DFT results

formula & space group & method & result \\
\hline
Ba2CaCoFe2F14 & #15 & r²SCAN+U & mean Bader effective charge Q_B of Ba 1.77 e; mean Bader effective charge Q_B of Ca 1.70 e; mean Bader effective charge Q_B of Co 1.56 e; mean Bader effective charge Q_B of Fe 2.12 e; mean Bader effective charge Q_B of F -0.79 e \\
Ni(O2)2(SO4)2 & #2 & r²SCAN+rVV10 & mean Bader effective charge Q_B of Ni 1.57 e; mean Bader effective charge Q_B of S 3.99 e; mean Bader effective charge Q_B of O -0.80 e \\
Rh2Zn5 & #166 & r2SCAN & mean Bader effective charge Q_B of Rh -0.72 e; mean Bader effective charge Q_B of Zn 0.29 e \\
Li2PbMgCl6 & #146 & r2SCAN & mean Bader effective charge Q_B of Li 0.92 e; mean Bader effective charge Q_B of Pb 1.35 e; mean Bader effective charge Q_B of Mg 1.75 e; mean Bader effective charge Q_B of Cl -0.82 e \\
Rb2Mg3SnAs4 & #8 & r²SCAN+rVV10 & mean Bader effective charge Q_B of Rb 0.76 e; mean Bader effective charge Q_B of Mg 1.59 e; mean Bader effective charge Q_B of Sn 0.70 e; mean Bader effective charge Q_B of As -1.74 e \\
RbTlCo2Br6 & #15 & r²SCAN+U+rVV10 & mean Bader effective charge Q_B of Rb 0.87 e; mean Bader effective charge Q_B of Tl 0.67 e; mean Bader effective charge Q_B of Co 1.09 e; mean Bader effective charge Q_B of Br -0.62 e \\
CeCuSn & #194 & r2SCAN & mean Bader effective charge Q_B of Ce 1.50 e; mean Bader effective charge Q_B of Cu -0.48 e; mean Bader effective charge Q_B of Sn -1.02 e \\
BaPt2GeSi & #129 & r2SCAN & mean Bader effective charge Q_B of Ba 1.28 e; mean Bader effective charge Q_B of Pt -1.12 e; mean Bader effective charge Q_B of Ge 0.25 e; mean Bader effective charge Q_B of Si 0.71 e \\
Ca3BiP & #127 & r²SCAN+rVV10 & mean Bader effective charge Q_B of Ca 1.40 e; mean Bader effective charge Q_B of Bi -2.04 e; mean Bader effective charge Q_B of P -2.17 e \\
alpha-Li3N & - & r2SCAN & mean Bader effective charge Q_B of Li 0.84 e; mean Bader effective charge Q_B of N -2.53 e \\
Ni2CoAl & I4/mmm & r2SCAN & mean Bader effective charge Q_B of Ni -0.79 e; mean Bader effective charge Q_B of Co -0.42 e; mean Bader effective charge Q_B of Al 2.00 e \\
Y2GeSi2 & #71 & r2SCAN & mean Bader effective charge Q_B of Y 1.60 e; mean Bader effective charge Q_B of Ge -0.75 e; mean Bader effective charge Q_B of Si -1.23 e \\